Computed values

[r2SCAN] Ga3In2P3Sb2 (R3m, no. 160): formation energy = -0.26 eV/atom